* ordered Ba$_{0.5}$Sr$_{0.5}$Al$_2$O$_4$ (P$\bar{3}$1m): r2SCAN conduction-band effective mass 0.41 m₀
* 1T-hafnium(IV) selenide, uniaxial [1$\bar{1}$00] strain of +4.5%: HSE06+D3 conduction-band effective mass 0.46 m₀
* Ca$_2$LaNbO$_6$ (C2/m): r2SCAN conduction-band effective mass 0.93 m₀
* C$_{16}$H$_8$N$_2$ (P$\bar{1}$): optB86b-vdW conduction-band effective mass 2.24 m₀
* BeO2 (Pa-3): r2SCAN conduction-band effective mass 1.74 m₀
* CaTiCl5 (C2/c): r2SCAN (remark: doubtful) conduction-band effective mass 3.42 m₀
* caesium triiodide (CsI$_3$) (R$\bar{3}$m): HSE06 conduction-band effective mass 0.89 m₀
* Tl$_2$SnF$_2$Cl$_4$ (C2/m), +2% (001) biaxial strain, out-of-plane dimension fixed: r2SCAN+rVV10 conduction-band effective mass 0.86 m₀
* silicon dioxide (SiO$_2$) (P6$_3$22), uniaxial [11$\bar{2}$0] strain of -1.6%: r2SCAN conduction-band effective mass 0.57 m₀; vs experiment: SiO2 (amorphous): electron mass 0.5 m_e (film, tunnelling effective mass, thermally grown thin oxide, Fowler-Nordheim tunnelling)
* Nb$_2$CoIrSi$_2$ (P$\bar{4}$m2): HLE17 (remark: doubtful) conduction-band effective mass 0.18 m₀
* SrPb$_2$SnTe$_4$ (P4/mmm): vdW-DF-cx conduction-band effective mass 0.13 m₀
* La2AlLuO6 (Pm), +2% uniaxial strain along [001]: PBEsol conduction-band effective mass 0.53 m₀
* CuBS$_2$ (P2$_1$), uniaxial [001] strain of +1.5%: HSE06 (remark: doubtful) conduction-band effective mass 1.83 m₀
* α-N (Pa-3): TASK (remark: doubtful: the differences between the cells may be largely numerical noise or rounding) conduction-band effective mass 2.51 m₀
* ZrSnPtS$_6$ (P3m1): rev-vdW-DF2 conduction-band effective mass 0.54 m₀
* C10H8Br2F2N2Pd (P-1), at 0.5 GPa: LDA conduction-band effective mass 2.04 m₀
* Ga$_2$Al$_5$P$_7$ (R3m), ε = +2% along [11$\bar{2}$0], all other strain components zero: r2SCAN conduction-band effective mass 0.36 m₀
* calcium thioaluminate (CaAl$_2$S$_4$) (I422): r2SCAN (remark: doubtful) conduction-band effective mass 0.55 m₀
* CClAs (I4mm): rVV10 conduction-band effective mass 0.95 m₀
* Pb2Mg6Se7S (Cm): MS0 conduction-band effective mass 0.31 m₀
* ordered CuInSi$_{0.5}$Ge$_{0.5}$Se$_4$ (C2): PBEsol conduction-band effective mass 0.13 m₀
* Cs4CdZnGe2 (C2/m), -1.5% biaxial strain in the (001) plane: r2SCAN conduction-band effective mass 0.52 m₀
* CH$_6$BF$_4$N$_3$ (R3m): HSE06+D3 conduction-band effective mass 2.08 m₀
* Rb2KAu3Bi2 (R-3m), +1.5% shear strain between [0001] and [11-20]: HSE06 conduction-band effective mass 0.38 m₀
* titanite-type CaSi$_2$O$_5$: PBEsol conduction-band effective mass 0.44 m₀
* Na$_2$ZnSnSe$_4$ (I$\bar{4}$2m): PBEsol (remark: doubtful) conduction-band effective mass 0.18 m₀
* ordered Ga$_{0.2}$Al$_{0.8}$P$_{0.8}$As$_{0.2}$ (R3m): LDA conduction-band effective mass 0.32 m₀
* wolframite-type MgWO4 (P2/c): SCAN conduction-band effective mass 2.22 m₀
* LaClAt$_2$ (R3m): TASK conduction-band effective mass 9.18 m₀
* Pb$_3$MoO$_6$ (C2/m), (001) in-plane biaxial strain of -2%: PBEsol conduction-band effective mass 0.61 m₀
* Ga3BP4 (I-42m), at 12 GPa: MVS conduction-band effective mass 0.42 m₀
* LiCd$_2$GaSe$_3$S (Cc): r2SCAN conduction-band effective mass 0.19 m₀